First-principles data

In4Se3S (space group Cm)
functional: PBE+D3(BJ)
m_h* (harmonic average over directions): 0.138 m₀

CuSnO₂ (copper tin oxide) (space group P4mm, no. 99), 2D sheet, 1L
functional: r2SCAN
remark: doubtful
E_vac − E_F: 5.05 eV

BiSbSnTe₄, 2D sheet
functional: HSE03
calculated width of the largest electronic gap close to E_F: 0.796 eV
calculated HOMO-LUMO energy gap ΔE_HL: 0.796 eV

epsilon-dititanium nitride (space group P4₂/mnm, no. 136), neutral missing titanium atom, 24-atom host supercell
functional: PBE
DOS within ~0.4 eV of E_F: 0.628 states/eV per atom

YScTa₂O₈ (yttrium scandium tantalum oxide) (space group P2, no. 3)
functional: HSE06
remark: doubtful: it includes the strain energy of another functional's geometry
mixing energy relative to YTaO₄ and ScTaO₄ in the P2/c structure: 17.11 meV atom⁻¹

Sb₄Se₃Te₃ (space group C2/m, no. 12), chlorine atom occupying a selenium lattice site (3-fold site), 16.7% Cl substitution
functional: PBE+D3(BJ)
unit-cell edge length a: 19.54 Å
b-axis length: 4.242 Å
unit-cell parameter c: 7.154 Å
average distance from the dopant site to its 3 nearest neighbors: 2.927 Å
ΔV/V (per-atom volumes): 1.698 %

LiSbTe₂ (space group P3̄m1, no. 164), (112̄0) face, slab thickness = 4.3 Å
functional: HSE06@PBE
calculated smallest valence-to-conduction band gap at the same k-point: 1.704 eV

Ga₂AlInP₄ (gallium aluminum indium phosphide) (space group Pm, no. 6)
functional: PBEsol
average volume per atom: 21.4 Å3/atom

intermetallic TaNb (space group Pm3̄m, no. 221)
functional: PBEsol
second-order elastic constant C44: 49.52 GPa
VRH Poisson's ratio: 0.375
isotropic aggregate V_P: 4.535 km/s
transverse wave speed c_T in a polycrystalline solid: 2.030 km/s
Θ_D (elastic): 262.2 K
observed: Nb0.5Ta0.5 (alloy, Im-3m): Debye temperature 261 K

orthorhombic barium dibromide, neutral barium self-interstitial, 24-atom host supercell
functional: B3LYP
calculated width of the largest electronic gap close to E_F: 4.816 eV

ThCr2Si2-type As₂BaRu₂, antimony atom occupying an arsenic lattice site, 1 out of 10
functional: r2SCAN
unit-cell edge length a: 4.189 Å
unit-cell parameter c: 12.44 Å
average distance from the dopant site to its 4 nearest neighbors: 2.566 Å
ΔV/V (per-atom volumes): 1.603 %

K₂Li₈NbO₁₀Ta (space group P1, no. 1)
functional: HSE06
calculated band-gap energy: 5.70 eV

Ge₈Si₅Sn₃ (space group P1, no. 1), neutral missing tin atom (site 2 of 3), 32-atom host supercell
functional: HSEsol
total spin moment m_s of the cell: 0.047 μB
largest on-site spin moment: 0.008 μB

CGeSn₂ (space group Cm, no. 8), gallium atom occupying a tin lattice site (next to 1 C), 1 out of 18
functional: revPBE+D3(BJ)
DOS within ~0.4 eV of E_F: 0.111 states/eV per atom

orthorhombic perovskite barium titanium oxide, neutral hydrogen in an interstitial position, 30-atom host supercell
functional: PBEsol
maximum host-atom displacement Δr_max: 0.215 Å

SSb₂SeTe (space group R3m, no. 160), 2D sheet, 3-layer
functional: PBE+D3(BJ)
calculated band-gap energy: 0.00 eV